Q: What does DFT-r2SCAN give for C on Si's site in β-Si3N4 (P63/m) (net spin 1 μB at charge +1 and 0 μB at charge 0) (remark: one charge would lose its carrier to a band; such values missed their lab check)?
A: The reorganisation energy λ for q = 0, starting at the q = +1 equilibrium geometry is 1.48 eV.

Task: estimate the DFT-r2SCAN result for gold substituting for silicon (AuSi) in zinc-blende Si₀.₅Ge₀.₅ (an ordered alloy, net spin 2 μB at charge +1 and 1 μB at charge 0) (remark: the spin is unsure; a lower electronic state was found; such values missed their lab check).
Answer: reorganisation energy λ for q = +1, starting at the q = 0 equilibrium geometry 0.07 eV, Huang–Rhys factor in charge state +1, starting from the geometry of charge state 0 5.9, effective mode energy in charge state +1, one-dimensional +1/0 configuration coordinate 11 meV, reorganisation energy λ for q = 0, starting at the q = +1 equilibrium geometry 0.05 eV, Huang–Rhys factor in charge state 0, starting from the geometry of charge state +1 3.9 and effective mode energy in charge state 0, one-dimensional +1/0 configuration coordinate 13 meV

Q: What does DFT-r2SCAN give for an interstitial tungsten atom (Wᵢ) in monoclinic hafnia (P2₁/c) (net spin 0 μB at charge +6 and 1 μB at charge +5) (remark: an unsure charge correction; such values missed their lab check)?
A: The reorganisation energy λ for q = +6, starting at the q = +5 equilibrium geometry is 0.83 eV, the Huang–Rhys factor in charge state +6, starting from the geometry of charge state +5 is 20, the effective mode energy in charge state +6, one-dimensional +6/+5 configuration coordinate is 32 meV, the reorganisation energy λ for q = +5, starting at the q = +6 equilibrium geometry is 0.89 eV, the Huang–Rhys factor in charge state +5, starting from the geometry of charge state +6 is 22 and the effective mode energy in charge state +5, one-dimensional +6/+5 configuration coordinate is 33 meV.

Q: What does DFT-r2SCAN give for W on In's site next to interstitial O in InGaZnO4 (P2/m) (with its cations ordered, on the In site with 6 O neighbours at a mean 2.19 Å, net spin 0 μB at charge +3 and 1 μB at charge +2, in a metastable form at charge +2) (remark: one charge is never the lowest (negative U); such values missed their lab check)?
A: The reorganisation energy λ for q = +3, starting at the q = +2 equilibrium geometry is 0.84 eV, the Huang–Rhys factor in charge state +3, starting from the geometry of charge state +2 is 36, the effective mode energy in charge state +3, one-dimensional +3/+2 configuration coordinate is 18 meV, the effective mode energy in charge state +2, one-dimensional +3/+2 configuration coordinate is 18 meV and the spectral width of the emission at T = 0 K (h⁺ capture, initial q = +2) is 0.38 eV.

Q: What does HISS give for Au on Si's site next to interstitial C in diamond cubic Si (Fd-3m) (net spin 0 μB at charge -1 and 1 μB at charge -2) (remark: the same atoms are lower as another defect; the spin is unsure; may be a broken-symmetry spin state; such values missed their lab check)?
A: The reorganisation energy λ for q = -1, starting at the q = -2 equilibrium geometry is 0.12 eV, the Huang–Rhys factor in charge state -1, starting from the geometry of charge state -2 is 5.2, the effective mode energy in charge state -1, one-dimensional -1/-2 configuration coordinate is 22 meV, the reorganisation energy λ for q = -2, starting at the q = -1 equilibrium geometry is 0.11 eV, the Huang–Rhys factor in charge state -2, starting from the geometry of charge state -1 is 5.0 and the effective mode energy in charge state -2, one-dimensional -1/-2 configuration coordinate is 22 meV.

Task: estimate the DFT-HSE06 result for Hf on Al's site in θ-Al2O3 (C2/m) (on the Al site with 6 O neighbours at a mean 1.93 Å, net spin 0 μB at charge +1 and 1 μB at charge 0) (remark: such values missed their lab check).
Answer: reorganisation energy λ for q = +1, starting at the q = 0 equilibrium geometry 1.74 eV, Huang–Rhys factor in charge state +1, starting from the geometry of charge state 0 41, effective mode energy in charge state +1, one-dimensional +1/0 configuration coordinate 37 meV, effective mode energy in charge state 0, one-dimensional +1/0 configuration coordinate 35 meV and spectral width of the emission at T = 0 K (h⁺ capture, initial q = 0) 0.72 eV

Q: What does DD-r2SCAN give for substitutional cadmium (CdC) in cubic diamond (carbon) (net spin 1 μB at charge -1 and 0 μB at charge -2) (remark: such values missed their lab check)?
A: The reorganisation energy λ for q = -1, starting at the q = -2 equilibrium geometry is 0.11 eV, the Huang–Rhys factor in charge state -1, starting from the geometry of charge state -2 is 1.9, the effective mode energy in charge state -1, one-dimensional -1/-2 configuration coordinate is 57 meV, the reorganisation energy λ for q = -2, starting at the q = -1 equilibrium geometry is 0.11 eV, the Huang–Rhys factor in charge state -2, starting from the geometry of charge state -1 is 1.9 and the effective mode energy in charge state -2, one-dimensional -1/-2 configuration coordinate is 58 meV.

Q: What does DFT-HSE06 give for carbon substituting for oxygen adjacent to arsenic substituting for silicon (CO–AsSi) in alpha-quartz silica (net spin 0 μB at charge -1 and 1 μB at charge -2, in a metastable form at charge -1) (remark: it has rearranged away from the named sites; one charge is never the lowest (negative U); the pair isn't bound at some charges; from an extrapolated curve; such values missed their lab check)?
A: The reorganisation energy λ for q = -2, starting at the q = -1 equilibrium geometry is 2.98 eV and the Huang–Rhys factor in charge state -2, starting from the geometry of charge state -1 is 96.